Within PBEsol, the (110) surface plane of CuCo3 (P4/mmm) (3.5 Å thick film) is found to have an electronic DOS in a window of about ±0.2 eV centered on the Fermi energy of 1.081 states/eV per atom, a near-EF spin polarization of -71.17 % and a maximum local spin moment of 1.804 μB.

Within LDA, Ti4CuGaN2 (P-6m2) is found to have an electronic DOS in a window of about ±0.2 eV centered on the Fermi energy of 0.619 states/eV per atom.

The (100) surface plane of GaIn4Hf2 (P4/mbm) (15.0 Å thick film) was studied in r2SCAN, where its electronic DOS in a window of about ±0.2 eV centered on the Fermi energy equals 0.632 states/eV per atom.

The (100) surface plane of SnPd2Sc2 (P4/mbm) (7.5 Å thick film) was studied in r2SCAN, where its electronic DOS in a window of about ±0.2 eV centered on the Fermi energy equals 0.502 states/eV per atom.

Within HSE06, the (110) surface of Nb5Se4 (I4/m) (20.9 Å film) is found to have an electronic DOS in a window of about ±0.2 eV centered on the Fermi energy of 0.368 states/eV per atom.

Within SOGGA, the (001) surface plane of Ag8Pt (I4/mmm) (8.0 Å thick film) (remark: doubtful) is found to have an electronic DOS in a window of about ±0.2 eV centered on the Fermi energy of 0.333 states/eV per atom.

Within PBEsol, the (11-20) surface plane of IrO3 (R-3c) (12.0 Å thick film) is found to have an electronic DOS in a window of about ±0.2 eV centered on the Fermi energy of 0.516 states/eV per atom.

The (010) surface of AgAuS2 (C2/m) (7.2 Å film) was studied in r2SCAN+SOC, where its electronic DOS in a window of about ±0.2 eV centered on the Fermi energy equals 0.465 states/eV per atom.

Within r2SCAN+SOC, the (100) surface plane of Rh2YB2C (I4/mmm) (9.4 Å thick film) is found to have an electronic DOS in a window of about ±0.2 eV centered on the Fermi energy of 0.276 states/eV per atom.

Within optB88-vdW, a (100) film of PdTi (~11 Å thick, outermost Pd replaced by Ni) is found to have an electronic DOS in a window of about ±0.2 eV centered on the Fermi energy of 1.309 states/eV per atom.

Within HSE06, the (010) surface of Sc3CoAg2 (Cmmm) (13.7 Å film) is found to have an electronic DOS in a window of about ±0.2 eV centered on the Fermi energy of 0.615 states/eV per atom.

Within HSE03+SOC, the (110) surface plane of In2ZnLa3 (P4/mmm) (5.3 Å thick film) (remark: doubtful) is found to have an electronic DOS in a window of about ±0.2 eV centered on the Fermi energy of 0.863 states/eV per atom.

The (10-10) surface plane of Ir3Ru (R-3m) (7.8 Å thick film) was studied in BLYP, where its electronic DOS in a window of about ±0.2 eV centered on the Fermi energy equals 1.266 states/eV per atom.

Within r2SCAN, the (001) surface of Ti4W (P21/m) (20.7 Å film) is found to have an electronic DOS in a window of about ±0.2 eV centered on the Fermi energy of 1.308 states/eV per atom.

Within r2SCAN+rVV10, the (100) surface plane of NiRuW2 (I4/mmm) (7.6 Å thick film) is found to have an electronic DOS in a window of about ±0.2 eV centered on the Fermi energy of 0.770 states/eV per atom.

The (0001) surface plane of PuCl3 (P6_3/m) (6.2 Å thick film) was studied in PBEsol (remark: doubtful), where its electronic DOS in a window of about ±0.2 eV centered on the Fermi energy equals 2.330 states/eV per atom and its near-EF spin polarization equals 100 %.

Within optB88-vdW, the (010) surface plane of MoNb2HfC4 (C2/m) (4.7 Å thick film) is found to have an electronic DOS in a window of about ±0.2 eV centered on the Fermi energy of 0.615 states/eV per atom.

Mo3Ru5 (P-6m2) was studied in HSE06, where its electronic DOS in a window of about ±0.2 eV centered on the Fermi energy equals 0.704 states/eV per atom.

Within optB88-vdW, the (11-20) surface plane of Ti2TaC3 (P-3m1) (9.2 Å thick film) is found to have an electronic DOS in a window of about ±0.2 eV centered on the Fermi energy of 0.415 states/eV per atom.

Within optB86b-vdW, the (11-20) surface plane of Cu2Nb (P6/mmm) (4.2 Å thick film) is found to have an electronic DOS in a window of about ±0.2 eV centered on the Fermi energy of 1.236 states/eV per atom.

Within PBEsol, the (001) surface plane of FeLaSi2 (Cmcm) (4.0 Å thick film) is found to have an electronic DOS in a window of about ±0.2 eV centered on the Fermi energy of 0.799 states/eV per atom, a near-EF spin polarization of -7.28 % and a maximum local spin moment of 1.612 μB.

TiMoSn (I4/mmm) was studied in LDA, where its electronic DOS in a window of about ±0.2 eV centered on the Fermi energy equals 0.782 states/eV per atom.

YbPtSb (F-43m) was studied in r2SCAN+SOC, where its electronic DOS in a window of about ±0.2 eV centered on the Fermi energy equals 5.480 states/eV per atom and its mean Fermi velocity ⟨vF⟩ equals 0.467 10⁵ m/s.

The (100) surface plane of Mo4WNb (Cmm2) (9.5 Å thick film) was studied in PBEsol, where its electronic DOS in a window of about ±0.2 eV centered on the Fermi energy equals 0.847 states/eV per atom.

Within PBEsol, the (001) surface plane of Bi2In3La (C2/c) (18.4 Å thick film) is found to have an electronic DOS in a window of about ±0.2 eV centered on the Fermi energy of 0.480 states/eV per atom.

Within r2SCAN, the (0001) surface plane of Rh3Ru4 (P6_3/m) (4.3 Å thick film) is found to have an electronic DOS in a window of about ±0.2 eV centered on the Fermi energy of 1.341 states/eV per atom.

Within HSE12s+SOC, the (001) surface plane of Nb (Cccm) (4.8 Å thick film) is found to have an electronic DOS in a window of about ±0.2 eV centered on the Fermi energy of 1.137 states/eV per atom.

Within HSEsol, a (110) film of Au4PdCa5 (~8 Å thick, outermost Au replaced by Cu) is found to have an electronic DOS in a window of about ±0.2 eV centered on the Fermi energy of 0.456 states/eV per atom.

Within rMS-RPBEl, InAuMgCa (C2/m) is found to have an electronic DOS in a window of about ±0.2 eV centered on the Fermi energy of 0.427 states/eV per atom.

RhCa2 (Fm-3m) was studied in PBEsol, where its electronic DOS in a window of about ±0.2 eV centered on the Fermi energy equals 0.803 states/eV per atom and its mean Fermi velocity ⟨vF⟩ equals 3.814 10⁵ m/s.

Within r2SCAN, a (001) film of Ti5O2 (~8 Å thick, outermost Ti replaced by Zr) is found to have an electronic DOS in a window of about ±0.2 eV centered on the Fermi energy of 0.762 states/eV per atom.

The (11-20) surface plane of AuMn4C2As (P-6m2) (7.4 Å thick film) was studied in r2SCAN, where its electronic DOS in a window of about ±0.2 eV centered on the Fermi energy equals 0.467 states/eV per atom, its near-EF spin polarization equals -3.10 % and its maximum local spin moment equals 3.489 μB.